Computed values

According to RPBE, Nb at the Σ3 (111)[1-10] symmetric tilt grain boundary in fcc Cu (one solute atom per 0.66 nm²) (remark: the same calculation in r2SCAN missed its lab check) has a minimum segregation energy over all sites, relative to a substitutional site in bulk Cu (negative if bound) of -0.03 eV.